| Formula | Case | Functional | Remark | Result |
|---|---|---|---|---|
| clean W(110) | reaction acetone → C3H5O* + H* (by C-H scission), 10 Pa gas pressure, 1.13 nm² cell | transition-state theory on r2SCAN+rVV10 | this method missed its lab check on sticking probabilities | log10(k_−1/s⁻¹) for the reverse step at 250 °C 2.6; log10 of the probability of reaction per gas-surface collision at 250 °C 0.0 |
| bare TiN(100) | reaction MoO2Cl2 → MoO2Cl* + Cl* at a full inhibitor layer of pyridine (bound by pyridine → C5H4N* + ½ H2; 4.5 per nm²), less one molecule per cell,, 1.78 nm² cell, gas at 10 Pa | transition-state theory on rev-vdW-DF2//r2SCAN+rVV10 | not checked against measurements; from a constrained structure, not a true saddle; with estimated vibrations | log10(k_−1/s⁻¹) for the reverse step at 400 °C 9.7 |
| bare Ru(0001) | reaction C4H9S* + NH3 → BuSH + NH2* at a full inhibitor layer of butanethiol (bound by BuSH → C4H9S* + ½ H2; 5.7 per nm²), 1.57 nm² cell, gas at 10 Pa | transition-state theory on rev-vdW-DF2//r2SCAN+rVV10 | r2SCAN+rVV10 missed its lab check on layers' densities and losses; a higher saddle may lie on the way | log10(k_−1/s⁻¹) for the reverse step at 250 °C 10.5; log10 of the probability of reaction per gas-surface collision at 250 °C -16.1 |
| amorphous HfO2 surface with an OH density of 6.7 nm⁻² | reaction [C2H3O2]* + Hf(OtBu)4 → OtBu* + [C2H3O2]Hf(OtBu)3* (Hf(OtBu)4 = tetrakis(tert-butoxo)hafnium) at a full inhibitor layer of acetic acid (bound by AcOH + OH* → C2H3O2* + H2O; 6.7 per nm²), 10 Pa gas pressure, 1.19 nm² cell | transition-state theory on HSE06-D3(BJ)//r2SCAN+rVV10 | not checked against measurements; from a constrained structure, not a true saddle; one patch of a glass that a learned potential made; other bonds change too; with estimated vibrations | log10(k_−1/s⁻¹) for the reverse step at 250 °C 11.0 |